Simulation summary

compound  system  method  remark  result
reaction Ru(CH2CHCHCH2)(PhEt)* → Ru(PhEt)* + CH2CHCHCH2* on Ru(10-15) precovered with 5.9 NH per nm²  1.69 nm² cell, PhEt: ethylbenzene  harmonic transition-state theory on r2SCAN+rVV10//rev-vdW-DF2  the same calculation in rev-vdW-DF2 missed its lab check on clean surfaces' barriers; the layer rearranges into a higher form than its reference, and a lower one may exist; the search may have missed a lower arrangement of the layer; may be too fast, as any rise to the separated fragments isn't counted  decadic logarithm of the forward rate coefficient in s⁻¹ at 200 °C 7.9; decadic logarithm of the forward rate coefficient in s⁻¹ at 300 °C 8.8; decadic logarithm of the forward rate coefficient in s⁻¹ at 400 °C 9.5; log10 of the unblocked reaction probability per gas-surface encounter at 300 °C (no blocking by the layer) 0.0
CH<sub>3</sub>CHCH<sub>2</sub>(ads) → CH<sub>3</sub>CHCH(ads) + H(ads) on Al/Cu-terminated η2-CuAl(001) in the b < c < a axis setting  -  harmonic transition-state theory on r2SCAN+rVV10//rev-vdW-DF2  the same calculation in rev-vdW-DF2 missed its lab check on barriers  decadic logarithm of the forward rate coefficient in s⁻¹ at 200 °C 0.8; decadic logarithm of the forward rate coefficient in s⁻¹ at 300 °C 3.0; decadic logarithm of the forward rate coefficient in s⁻¹ at 400 °C 4.6; log10 of the reverse rate coefficient in s⁻¹ per surface site at 300 °C, for unit coverages of the reacting species 7.7; log10 of the reaction probability per incident gas molecule at 300 °C -3.9
HfNBr<sub>3</sub>* dissociation to HfNBr<sub>2</sub>* + Br* on the HfN(100) surface exposing both Hf and N  -  harmonic transition-state theory on RPBE//rev-vdW-DF2  -  decadic logarithm of the forward rate coefficient in s⁻¹ at 200 °C 8.3; decadic logarithm of the forward rate coefficient in s⁻¹ at 300 °C 9.0; decadic logarithm of the forward rate coefficient in s⁻¹ at 400 °C 9.6; log10 of the reverse rate coefficient in s⁻¹ per surface site at 300 °C, for unit coverages of the reacting species 9.0
reaction Al(Me-amd)(C2H5)* → Al(Me-amd)* + C2H5* on Al-terminated Ni2Al3(10-11)  Me-amd: N,N'-dimethylacetamidinate  harmonic transition-state theory on rev-vdW-DF2  this method missed its lab check on barriers; the barrier may be far too high, as the top wasn't joined to the reactant; no saddle, as the path falls straight to the products  decadic logarithm of the forward rate coefficient in s⁻¹ at 200 °C -0.1; decadic logarithm of the forward rate coefficient in s⁻¹ at 300 °C 2.5; decadic logarithm of the forward rate coefficient in s⁻¹ at 400 °C 4.4; log10 of the reverse rate coefficient in s⁻¹ per surface site at 300 °C, for unit coverages of the reacting species 4.0
the reaction Sc(MeCp)* → Sc* + (MeCp)* on Sc/Si-terminated ScSi(010) (axes c < a < b)  -  harmonic transition-state theory on optB88-vdW//rev-vdW-DF2  the same calculation in rev-vdW-DF2 missed its lab check on barriers; the saddle has no imaginary mode on a rigid slab; DFT didn't follow the whole path  decadic logarithm of the forward rate coefficient in s⁻¹ at 200 °C 1.1; decadic logarithm of the forward rate coefficient in s⁻¹ at 300 °C 3.0; decadic logarithm of the forward rate coefficient in s⁻¹ at 400 °C 4.3; log10 of the reverse rate coefficient in s⁻¹ per surface site at 300 °C, for unit coverages of the reacting species 9.1
reaction Ni(CH2CHCH2)(Cp)* → Ni(cyclo[CCHCHCHCH])(CH2CHCH2)* + H* on Ni/Si-terminated NiSi(111) precovered with 1.7 CH2CHCH2 per nm²  1.16 nm² cell  harmonic transition-state theory on RPBE//rev-vdW-DF2  the barrier may be far too high, as the path may not begin at the reactant's lowest pose; may be too fast, as any rise to the separated fragments isn't counted  decadic logarithm of the forward rate coefficient in s⁻¹ at 200 °C 3.0; decadic logarithm of the forward rate coefficient in s⁻¹ at 300 °C 4.7; decadic logarithm of the forward rate coefficient in s⁻¹ at 400 °C 5.9; log10 of the unblocked reaction probability per gas-surface encounter at 300 °C (no blocking by the layer) -11.2
*N<sub>2</sub>O → *NO + *N on Rh(111) predosed with oxygen to 9.9 atoms nm⁻²  1.01 nm² cell  harmonic transition-state theory on rev-vdW-DF2  this method missed its lab check on clean surfaces' barriers; the barrier may be far too high, as the path may not begin at the reactant's lowest pose; the layer rearranges into a higher form than its reference, and a lower one may exist; the search may have missed a lower arrangement of the layer; the saddle is mainly another motion than the bond's breaking  decadic logarithm of the forward rate coefficient in s⁻¹ at 200 °C -4.4; decadic logarithm of the forward rate coefficient in s⁻¹ at 300 °C -1.8; decadic logarithm of the forward rate coefficient in s⁻¹ at 400 °C 0.1; log10 of the unblocked reaction probability per gas-surface encounter at 300 °C (no blocking by the layer) -14.2
reaction Ti(N(CH3)2)4* → Ti(N(CH3)2)3* + N(CH3)2* on Si-terminated C54-TiSi2(111) precovered with 3.9 N(CH3)2 per nm²  1.82 nm² cell  harmonic transition-state theory on r2SCAN+rVV10//rev-vdW-DF2  the same calculation in rev-vdW-DF2 missed its lab check on clean surfaces' barriers; the search may have missed a lower arrangement of the layer; may be too fast, as any rise to the separated fragments isn't counted  decadic logarithm of the forward rate coefficient in s⁻¹ at 200 °C -14.5; decadic logarithm of the forward rate coefficient in s⁻¹ at 300 °C -10.1; decadic logarithm of the forward rate coefficient in s⁻¹ at 400 °C -7.0; log10 of the unblocked reaction probability per gas-surface encounter at 300 °C (no blocking by the layer) -23.4
the reaction HCOOH* → HCO* + OH* on Mo(321) precovered with 10.8 F per nm²  1.11 nm² cell  harmonic transition-state theory on rev-vdW-DF2  this method missed its lab check on clean surfaces' barriers  decadic logarithm of the forward rate coefficient in s⁻¹ at 200 °C 8.3; decadic logarithm of the forward rate coefficient in s⁻¹ at 300 °C 8.9; decadic logarithm of the forward rate coefficient in s⁻¹ at 400 °C 9.4
reaction Ir(acac)(CO)<sub>2</sub>* → Ir(CH<sub>3</sub>C(O)CC(CH<sub>3</sub>)O)(CO)<sub>2</sub>* + H* on Ir(211) precovered with 4.4 Al per nm²  1.82 nm² cell, acac: acetylacetonate  harmonic transition-state theory on r2SCAN+rVV10//rev-vdW-DF2  the same calculation in rev-vdW-DF2 missed its lab check on clean surfaces' barriers; an adsorbed state may be short-lived; only an estimate, as no saddle converged; may be too fast, as any rise to the separated fragments isn't counted  decadic logarithm of the forward rate coefficient in s⁻¹ at 200 °C 11.4; decadic logarithm of the forward rate coefficient in s⁻¹ at 300 °C 11.1; decadic logarithm of the forward rate coefficient in s⁻¹ at 400 °C 11.0
reaction Mo(C6H6)2* → Mo(cyclo[CCHCHCHCHCH])(C6H6)* + H* on Si-terminated tetragonal MoSi2(112) precovered with 1.2 C6H6 per nm²  1.65 nm² cell  harmonic transition-state theory on optB88-vdW//rev-vdW-DF2  the same calculation in rev-vdW-DF2 missed its lab check on clean surfaces' barriers; an adsorbed state may be short-lived; may be too fast, as any rise to the separated fragments isn't counted  decadic logarithm of the forward rate coefficient in s⁻¹ at 200 °C 0.3; decadic logarithm of the forward rate coefficient in s⁻¹ at 300 °C 2.3; decadic logarithm of the forward rate coefficient in s⁻¹ at 400 °C 3.8
reaction Al(N(CH3)2)2(Me-amd)* → Al(N(CH3)2)(Me-amd)* + N(CH3)2* on Al/Cu-terminated θ-CuAl2(101)  Me-amd: N,N'-dimethylacetamidinate  harmonic transition-state theory on rev-vdW-DF2  this method missed its lab check on barriers  decadic logarithm of the forward rate coefficient in s⁻¹ at 200 °C 9.5; decadic logarithm of the forward rate coefficient in s⁻¹ at 300 °C 10.6; decadic logarithm of the forward rate coefficient in s⁻¹ at 400 °C 11.4; log10 of the reverse rate coefficient in s⁻¹ per surface site at 300 °C, for unit coverages of the reacting species 4.6; log10 of the reaction probability per incident gas molecule at 300 °C 0.0